Ni2La2Ca4SrBa [I4/mmm, No. 139] by r²SCAN => mass per unit volume 3.526 g/cm^3, mean distance to the closest neighbouring atom 3.035 Å, a-axis lattice constant 8.294 Å, c 10.69 Å, average nearest-neighbor distance around Sr (CN = 12) 4.027 Å, average nearest-neighbor distance around Ba (CN = 12) 4.027 Å
BaWSe4 [I41/a] by r²SCAN => formation energy per atom -0.99 eV per atom
YSc2 [I4/mmm, No. 139] by optB88-vdW => near-Fermi-level density of states (DOS, window half-width ≈ 0.2 eV) 1.740 states/eV per atom, Fermi-surface average of v_F 2.469 10⁵ m/s
AlB2-type hafnium diboride by GGA-PBEsol (remark: doubtful: two programs disagree under PBEsol) => phonon-limited in-plane resistivity ρ_ab at room temperature 4.427 μΩ-cm, ρ_c (phonon-limited, 300 K) 5.504 μΩ-cm, electron-phonon mass enhancement parameter λ 0.122; vs experiment: resistivity = 11 μΩ cm
GaAlIn2Se4 [C2, No. 5], with the lattice vectors of In2AlGaS4 by HSE => computed band-gap energy 0.58 eV
GaMn2B6 [R-3m, No. 166], with the lattice vectors of Al2GaB6 by HSE (remark: without LO-TO splitting) => highest phonon wavenumber at q = 0 (without LO–TO splitting) 907 cm^-1
Cu3AgCl4 [I-42m], -1.6% biaxial strain in the (001) plane by HSEsol => computed band-gap energy 2.09 eV
NbVB8 [C2/m] by GGA-PBEsol (remark: without LO-TO splitting) => highest phonon wavenumber at q = 0 (without LO–TO splitting) 890 cm^-1
Cu2ZnSnSe4 [I-42m], -1% biaxial strain in the (110) plane by PET-OMAD-S (machine-learned potential) => min. optical phonon freq. at Γ (imag. as negative) 57.25 cm^-1
NbAsP [C2/m, No. 12] by r²SCAN => incompressibility 145 GPa
IrMoTaTi [F-43m, No. 216] by GGA-PBEsol => Debye temperature from elastic constants 396.1 K
GaB2NAs2 [P3m1] by GGA-PBEsol => formation energy per atom -0.21 eV per atom
Ir4YMg [F-43m, No. 216] by PET-MAD-S 1.6 (machine-learned potential) => average volume per atom 17.1 Å³/atom
Na2SrBr4 [C2/m] by r2SCAN+D3(BJ)-ATM => mean electronic dielectric constant ε_∞ 2.731, n_∞ (orientational average) 1.653
Mo2PbBaO6 [Fm-3m, No. 225] by DFT-LDA => formation energy per atom -2.43 eV per atom
HfSeTe [P3m1, No. 156], biaxial ε_∥ = +2%, (0001) plane by r2SCAN+rVV10 => strain energy per atom 7.779 meV atom⁻¹, mean in-plane stress σ_∥ (positive = tensile) 2.243 GPa
Al5NP4 [R3m, No. 160] by PET-OMAD-S+D3(BJ) (machine-learned potential) (remark: without LO-TO splitting) => highest phonon wavenumber at q = 0 (without LO–TO splitting) 700 cm^-1
AgTi2H2 [I4/mmm, No. 139], with the lattice vectors of Ti2FeH2 by SevenNet-l3i5 (machine-learned potential) (remark: without LO-TO splitting) => highest phonon wavenumber at q = 0 (without LO–TO splitting) 1643 cm^-1
Pd2LaSrP2 [P-3m1, No. 164] by SCAN (remark: doubtful: it includes the strain energy of another functional's geometry) => formation energy per atom -1.31 eV per atom
AcSBr [P4/nmm, No. 129], +2.4% axial strain along [001] at fixed cross-section by GGA-PBEsol (remark: without LO-TO splitting) => highest phonon wavenumber at q = 0 (without LO–TO splitting) 248 cm^-1
Sc3Ga2N5 [R-3m] by r2SCAN+rVV10 => average volume per atom 10.5 Å³/atom
NiLaO4 [P-1, No. 2], uniaxial [001] strain of +1% by HSE => average volume per atom 12.9 Å³/atom
LaCu2Ga2 [I4/mmm] by revTPSS (remark: doubtful: it includes the strain energy of another functional's geometry) => formation energy per atom -0.44 eV per atom
Y2NS [P63/mmc, No. 194], with the lattice vectors of Sc2NS by LAK => near-Fermi-level density of states (DOS, window half-width ≈ 0.2 eV) 0.288 states/eV per atom
Cu3Ca2Sb [R-3m, No. 166] by r²SCAN => phonon-limited in-plane resistivity ρ_ab at room temperature 53.03 μΩ-cm, ρ_c (phonon-limited, 300 K) 19.24 μΩ-cm, electron-phonon mass enhancement parameter λ 0.426, electron MFP at room temperature 5.409 nm
Cr2SrC2 [I4/mmm, No. 139], biaxial ε_∥ = +0.5%, (001) plane by vdW-DF-cx => near-Fermi-level density of states (DOS, window half-width ≈ 0.2 eV) 0.890 states/eV per atom, near-E_F spin polarization -2.30 %, largest local magnetic moment (spin contribution) 0.105 μB, strain energy per atom 0.213 meV atom⁻¹, mean in-plane stress σ_∥ (positive = tensile) 0.536 GPa
FeRh2In [P4/mmm], -4.5% uniaxial strain along [100] by r2SCAN+SOC => near-Fermi-level density of states (DOS, window half-width ≈ 0.2 eV) 0.436 states/eV per atom, largest local magnetic moment (spin contribution) 3.398 μB, magnitude of the largest atomic orbital magnetic moment 0.044 μB
Co2Ni [P-3m1] by vdW-DF2 => average volume per atom 11.6 Å³/atom
Sn2InPdBa [I4mm, No. 107] by r2SCAN+SOC => average volume per atom 27.2 Å³/atom
CaMnCr4Se8 [F-43m], -1% uniaxial strain along [111] by HSE (remark: without LO-TO splitting) => highest phonon wavenumber at q = 0 (without LO–TO splitting) 292 cm^-1
rutile vanadium dioxide, under 4.5 GPa pressure by r²SCAN (remark: without LO-TO splitting) => highest phonon wavenumber at q = 0 (without LO–TO splitting) 672 cm^-1; vs experiment: VO2 (low-temperature phase, P21/c) at ambient pressure: highest zone-centre phonon = 710 cm⁻¹ (infrared-active, E perpendicular to a_m, infrared spectroscopy)
Ga3AlGeSb2Te [Cm, No. 8] by r2SCAN+D3(BJ) => electron effective mass 0.13 mₑ